Q: What does r²SCAN give for a neutral O interstitial in RbCuCl3 (space group I4/mmm) (30-atom cell)?
A: The largest shift of a host atom is 0.668 Å.